Calculations on P6/mmm YSi2(10-10) on Ia-3d Y3Al5O12(100) with r2SCAN+rVV10 with HSE06 band edges (remark: this method failed a lab check: a barrier's change between two metals on one substrate) yield a barrier height ΦBn of 1.48 eV and a barrier height ΦBp of 4.76 eV.
Calculations on orthorhombic Sr3SiO (100) grown on orthorhombic Sr2GeSe4 (010) with r2SCAN+rVV10 yield an ideal work of separation of 1.13 J/m2, a minimum distance across the interface d_min of 2.47 Å and a dipole potential step across the interface of -0.35 eV.